monoclinic ZrO2 [#14], chromium incorporated on the zirconium sublattice, charge 0, spin 1, about C1 symmetry, nucleus: Cr with 6 O at 1.79 to 2.33 Å, part of the defect and with the most spin by DFT-HSE06 (remark: transition-metal guests' couplings missed their lab check; the orbital term is left out, and may be large) => smallest-magnitude principal value of the ⁵³Cr hyperfine tensor 3.69 MHz, intermediate-magnitude principal value of the ⁵³Cr hyperfine tensor 40.7 MHz, largest-magnitude principal value of the ⁵³Cr hyperfine tensor 43.1 MHz, core-electron part of the ⁵³Cr isotropic HFCC 58.8 MHz